Formula & Symmetry & System & Method & Remark & Result \\
\hline
pristine (001) facet of C54-type TiSi$_2$ & - & O atom (bonded to H and C, and to Ti of the surface) of intact adsorbed EtOH, coverage 0.64 per nm² & PBEsol ΔSCF on r2SCAN+rVV10 geometries & not checked against measurements; the thin slab distorts; the surface is metastable, as it has a lower form & core-level O 1s binding-energy shift (relative to O bonded to H and C in gaseous EtOH, after adding the adsorbate-free surface's work function) -0.89 eV \\
amorphous HfO2 on amorphous SiO2 & - & O atom (bonded to 3 Hf at 2.02 to 2.21 Å; 2.0 Å from the defect's centre; 3.5 Å into the amorphous HfO2 from the interface) at an O vacancy (charge 0; 2.7 Å into the amorphous HfO2 from the interface) in a stack & HSE06 ΔSCF & atoms' shifts narrowly missed their lab check; one small model of the interface & O 1s core-electron binding energy shift (ΔCEBE), zeroed at the interior average of the amorphous HfO$_2$ film without the defect 0.13 eV \\
amorphous In-Ga-Zn oxide (In:Ga:Zn = 3:1:1) & - & O atom (of a hydroxyl; neighbours Zn at 2.14 Å (which has 4 O), In at 2.16 Å (6 O), In at 2.22 Å (6 O); H at 1.005 Å; 1.0 Å from the defect) at interstitial H (charge -1; as a hydroxyl; nearest metals Zn at 2.5 Å, Ga at 2.5 Å, Zn at 2.5 Å, In at 2.6 Å and In at 2.8 Å) & r2SCAN ΔSCF & a learned potential made the glass; it may ionize in a larger cell; metals trap two of the electrons, and in HSE06 such forms are almost never as stable as charge +1; includes a lasting rearrangement of the glass; without the cell's charged background, about 0.2 eV higher per unit of positive charge & XPS chemical shift ΔE$_b$ of the O 1s level relative to its mean in the defect-free film 0.73 eV \\
non-crystalline InGaZnO$_4$ formed by cooling at 3 kelvin per picosecond & - & O atom (of a hydroxyl; neighbours Zn at 1.94 Å (which has 5 O), In at 2.41 Å (5 O); H at 0.971 Å; 0.97 Å from the defect) at interstitial H (charge -1; as a hydroxyl; nearest metals Zn at 2.3 Å, Ga at 2.3 Å, In at 2.5 Å, Ga at 2.8 Å and In at 2.8 Å) & HSE06 ΔSCF on r2SCAN geometries & a learned potential made the glass; it may ionize in a larger cell; metals trap two of the electrons, and in HSE06 such forms are almost never as stable as charge +1; without the cell's charged background, about 0.2 eV higher per unit of positive charge & XPS chemical shift ΔE$_b$ of the O 1s level relative to its mean in the defect-free film 0.30 eV \\
amorphous In-Ga-Zn oxide (In:Ga:Zn = 1:2:1) & - & O atom (neighbours Ga at 1.82 Å (which has 4 O), Ga at 2.02 Å (4 O), In at 2.12 Å (5 O); 2.57 Å from the defect) at interstitial H (charge -1; as H on metal; nearest metals Ga at 1.6 Å, Ga at 2.4 Å, Ga at 2.7 Å, Ga at 2.8 Å and Zn at 3.4 Å) & HSE06 ΔSCF on r2SCAN geometries & not checked against measurements; a learned potential made the glass; usually not the lowest form at this charge; without the cell's charged background, about 0.2 eV higher per unit of positive charge & XPS chemical shift ΔE$_b$ of the O 1s level relative to its mean in the defect-free film -0.15 eV \\
amorphous oxide with a metal composition of In:Ga:Zn = 5:1:3 & - & O atom (of a hydroxyl; neighbours Zn at 2.07 Å (which has 4 O), In at 2.19 Å (6 O), In at 2.29 Å (6 O); H at 0.987 Å; 0.99 Å from the defect) at interstitial H (charge -1; as a hydroxyl; nearest metals Zn at 2.4 Å, Zn at 2.4 Å, In at 2.7 Å, In at 2.7 Å and Ga at 2.7 Å) & r2SCAN ΔSCF & a learned potential made the glass; it may ionize in a larger cell; metals trap two of the electrons, and in HSE06 such forms are almost never as stable as charge +1; without the cell's charged background, about 0.2 eV higher per unit of positive charge & XPS chemical shift ΔE$_b$ of the O 1s level relative to its mean in the defect-free film 1.91 eV \\
dried amorphous SiO2, with strained, exposed Si and 1.4 free OH per nm² & - & O atom (in C7H6O; bonded to C, and to Si of the surface) of reacted benzaldehyde (inserted into a surface Si-O bond), coverage 0.69 per nm² & r2SCAN ΔSCF on r2SCAN+rVV10 geometries & not checked against measurements; one small patch, and a learned potential made the glass; the surface is metastable, as it has a lower form; other products may be lower & core-level O 1s binding-energy shift (relative to O bonded to C in gaseous benzaldehyde) 0.57 eV; initial-state part of the O 1s shift (relative to O bonded to C in gaseous benzaldehyde) 0.76 eV; final-state (screening) part of the O 1s shift (relative to O bonded to C in gaseous benzaldehyde) -0.19 eV \\
monoclinic HfZrO$_4$ & Pc, No. 7 & defect pair of an aluminum-on-zirconium substitution and hydrogen in an interstitial position ($\mathrm{Al_{Zr}}$–$\mathrm{H_{i}}$), polar orthorhombic phase, Hf and Zr in alternate (001) planes, charge 0, atom: O with 2 Hf at 2.04 to 2.15 Å and 1 Zr at 2.05 Å, 1.8 Å from the defect & r2SCAN ΔSCF & such values missed their lab check & O 1s core-level shift relative to the same site in the perfect crystal -0.42 eV; O 1s XPS chemical shift vs. the mean of all oxygen sites in the defect-free crystal -0.21 eV; O 1s initial-state CLS vs. the equivalent site in defect-free bulk -0.46 eV; final-state term of the O 1s CLS (referenced to the equivalent site in the defect-free bulk) 0.04 eV \\
amorphous oxide with a metal composition of In:Ga:Zn = 2:1:2 & - & O atom (neighbours In at 2.11 Å (which has 6 O), In at 2.11 Å (6 O), In at 2.14 Å (5 O); 3.44 Å from the defect) at interstitial H (charge -1; as H on metal; nearest metals In at 1.9 Å, In at 2.0 Å, Zn at 3.1 Å, Zn at 3.2 Å and In at 3.3 Å) & LAK ΔSCF on r2SCAN geometries & not checked against measurements; a learned potential made the glass; the structure isn't a minimum in HSE06; usually not the lowest form at this charge; without the cell's charged background, about 0.2 eV higher per unit of positive charge & XPS chemical shift ΔE$_b$ of the O 1s level relative to its mean in the defect-free film -0.67 eV \\
zircon-type ZrSiO$_4$ & - & missing oxygen atom ($\mathrm{v_{O}}$), charge +2, atom: O with 2 Si at 1.65 to 1.75 Å and 1 Zr at 2.33 Å, 4.2 Å from the defect & r2SCAN ΔSCF & such values missed their lab check & ΔE$_B$(O 1s) relative to the perfect crystal 1.79 eV; initial-state O 1s binding-energy shift with respect to the pristine crystal 1.53 eV; final-state contribution to the O 1s core-level shift relative to the perfect crystal 0.26 eV \\
HfSiO$_4$/Si(001) & - & O atom (bonded to 2 Si at 1.64 Å with an angle of 143°; 4.1 Å from the defect's centre; 0.1 Å into the Si from the interface) at a Si dangling bond (backed by three Si) (charge -1; 0.2 Å into the Si from the interface) in a stack & r2SCAN ΔSCF on HSE06 geometries & atoms' shifts narrowly missed their lab check; one small model of the interface; includes this model's interface dipole & O 1s core-electron binding energy shift (ΔCEBE), zeroed at the interior average of the amorphous HfSiO$_4$ film without the defect -0.71 eV \\
amorphous indium zinc oxide with an atomic In:Zn ratio of 1:3 & - & O atom (of a hydroxyl; neighbours Zn at 2.04 Å (which has 5 O), Zn at 2.10 Å (4 O), In at 2.32 Å (6 O); H at 0.970 Å; 0.97 Å from the defect) at interstitial H (charge +1; as a hydroxyl; nearest metals Zn at 2.4 Å, Zn at 2.4 Å, Zn at 2.4 Å, In at 2.5 Å and In at 2.7 Å) & HSE06 ΔSCF on r2SCAN geometries & a learned potential made the glass; without the cell's charged background, about 0.2 eV higher per unit of positive charge & XPS chemical shift ΔE$_b$ of the O 1s level relative to its mean in the defect-free film 1.50 eV \\
amorphous oxide with a metal composition of In:Ga:Zn = 1:1:4 & - & O atom (neighbours Ga at 1.86 Å (which has 4 O), Zn at 2.07 Å (4 O), Zn at 2.09 Å (4 O), In at 2.19 Å (5 O); 2.15 Å from the defect) at an O vacancy (charge 0; the missing O was bonded to 1 In, 1 Ga and 1 Zn; nearest metals In at 1.9 Å, Zn at 2.0 Å, Ga at 2.0 Å, Zn at 3.2 Å and Zn at 3.3 Å) & LAK ΔSCF on r2SCAN geometries & not checked against measurements; a learned potential made the glass; it may ionize in a larger cell & XPS chemical shift ΔE$_b$ of the O 1s level relative to its mean in the defect-free film 0.38 eV \\
(001) silicon with Hf$_{0.5}$Zr$_{0.5}$O$_2$ over an interlayer of SiO$_2$ & - & O atom (bonded to 2 Si at 1.65 to 1.66 Å with an angle of 145°; 1.7 Å from the defect's centre; 0.1 Å into the Si from the Si/SiO2 interface at the channel's upper face) at a Si dangling bond (backed by two Si and one O) (charge 0; spin moment 1 μB; 0.6 Å into the Si from the Si/SiO2 interface at the channel's upper face) in a stack & PBEsol ΔSCF on HSE06 geometries & atoms' shifts narrowly missed their lab check; one small model of the interface; the mean of any spin-split line; includes this model's interface dipole & shift in the oxygen 1s binding energy from its average in the interior of the amorphous SiO$_2$ on the channel's upper face in the structure without the defect -1.12 eV \\
amorphous In-Zn oxide (In:Zn = 1:1) & - & O atom (neighbours Zn at 2.16 Å (which has 4 O), Zn at 2.27 Å (4 O), In at 2.30 Å (5 O), In at 2.35 Å (6 O), In at 2.40 Å (6 O)), defect-free, quenched sample 4 & HSE06 ΔSCF on r2SCAN geometries & not checked against measurements; a learned potential made the glass & XPS chemical shift ΔE$_b$ of the O 1s level relative to its mean in the defect-free film -0.20 eV \\
amorphous oxide with a metal composition of In:Ga:Zn = 4:2:3 & - & O atom (neighbours Zn at 1.90 Å (which has 4 O), Zn at 1.95 Å (4 O), In at 2.20 Å (5 O), In at 2.32 Å (6 O); 2.52 Å from the defect) at an O vacancy holding one H (charge -1; as H on metal; the missing O was bonded to 1 In, 1 Ga and 2 Zn; nearest metals In at 1.4 Å, In at 2.1 Å, In at 2.1 Å, Zn at 3.0 Å and Ga at 3.4 Å) & r2SCAN ΔSCF & not checked against measurements; a learned potential made the glass; metals trap two of the electrons, and in HSE06 such forms are almost never as stable as charge +1; without the cell's charged background, about 0.2 eV higher per unit of positive charge & XPS chemical shift ΔE$_b$ of the O 1s level relative to its mean in the defect-free film -0.63 eV \\
amorphous In-Ga oxide (In:Ga = 1:5) & - & O atom (neighbours Ga at 1.83 Å (which has 4 O), Ga at 1.90 Å (4 O), Ga at 2.05 Å (4 O); 2.29 Å from the defect) at an O vacancy holding one H (charge -1; as H on metal; the missing O was bonded to 3 Ga; nearest metals Ga at 1.8 Å, Ga at 1.9 Å, Ga at 2.2 Å, Ga at 3.3 Å and Ga at 3.9 Å) & LAK ΔSCF on r2SCAN geometries & not checked against measurements; a learned potential made the glass; metals trap two of the electrons, and in HSE06 such forms are almost never as stable as charge +1; without the cell's charged background, about 0.2 eV higher per unit of positive charge & XPS chemical shift ΔE$_b$ of the O 1s level relative to its mean in the defect-free film 0.16 eV \\
wurtzite ZnO & P6$_3$mc, No. 186 & defect pair of a lithium-on-zinc substitution and hydrogen in an interstitial position ($\mathrm{Li_{Zn}}$–$\mathrm{H_{i}}$), charge 0, atom: O with 1 H at 0.97 Å and 3 Zn at 2.04 Å, 1.0 Å from the defect & HSE06 ΔSCF on r2SCAN geometries & such values missed their lab check & ΔE$_B$(O 1s) relative to the perfect crystal 2.11 eV \\
amorphous oxide with a metal composition of In:Ga:Zn = 1:3:2 & - & O atom (of a hydroxyl; neighbours Zn at 2.13 Å (which has 4 O), In at 2.24 Å (5 O), In at 2.31 Å (5 O); H at 0.974 Å; 0.97 Å from the defect) at interstitial H (charge -1; as a hydroxyl; nearest metals Zn at 2.6 Å, In at 2.6 Å, In at 2.7 Å, Ga at 3.0 Å and Ga at 3.1 Å) & LAK ΔSCF on r2SCAN geometries & a learned potential made the glass; metals trap two of the electrons, and in HSE06 such forms are almost never as stable as charge +1; without the cell's charged background, about 0.2 eV higher per unit of positive charge & XPS chemical shift ΔE$_b$ of the O 1s level relative to its mean in the defect-free film 1.37 eV \\
amorphous ZrO2 on amorphous Al2O3 & - & O atom (bonded to 3 Zr at 2.05 to 2.17 Å; 2.3 Å from the defect's centre; 0.8 Å into the amorphous ZrO2 from the interface) at interstitial H (charge -1; 0.1 Å into the amorphous Al2O3 from the interface) in a stack & r2SCAN ΔSCF on HSE06 geometries & atoms' shifts narrowly missed their lab check; one small model of the interface & O 1s core-level shift relative to the same atom in the defect-free structure -0.11 eV \\
F/a-Al$_2$O$_3$ at 7.2 F atoms nm⁻² & - & O atom (bonded to H and C, and to Al of the surface) of intact adsorbed iPrOH, coverage 0.90 per nm² & HSE06 ΔSCF on r2SCAN+rVV10 geometries & not checked against measurements; one small patch, and a learned potential made the glass; the surface is metastable, as it has a lower form & core-level O 1s binding-energy shift (relative to O bonded to H and C in gaseous iPrOH) 2.30 eV \\
bare W(110) & - & O atom (bonded to 3 W of the surface) of reacted NO (split into N (on W) and O (on W)), coverage 0.88 per nm² & PBEsol ΔSCF on r2SCAN+rVV10 geometries & not checked against measurements; other products may be lower & oxygen 1s core-electron binding energy shift (ΔCEBE) from O bonded to 2 H in gaseous H$_2$O, after addition of the work function of the surface without adsorbate -4.16 eV \\
amorphous oxide with a metal composition of In:Ga:Zn = 10:1:1 & - & O atom (neighbours Ga at 1.86 Å (which has 4 O), In at 2.05 Å (5 O), In at 2.28 Å (6 O), In at 2.57 Å (6 O); 2.08 Å from the defect) at an O vacancy (charge +2; the missing O was bonded to 2 In and 1 Ga; nearest metals In at 2.0 Å, In at 2.2 Å, Ga at 2.3 Å, In at 3.6 Å and Zn at 3.8 Å) & HSE06 ΔSCF on r2SCAN geometries & not checked against measurements; a learned potential made the glass; includes a lasting rearrangement of the glass; without the cell's charged background, about 0.2 eV higher per unit of positive charge & XPS chemical shift ΔE$_b$ of the O 1s level relative to its mean in the defect-free film 0.62 eV \\
Al2O3 on Ge(001) & - & O atom (bonded to 2 Al at 1.67 to 1.69 Å with an angle of 123°; 6.3 Å into the amorphous Al2O3 from the interface) in a stack & HSE06 ΔSCF & atoms' shifts narrowly missed their lab check; one small model of the interface & O 1s binding energy shift relative to the average inside the amorphous Al$_2$O$_3$ -1.09 eV \\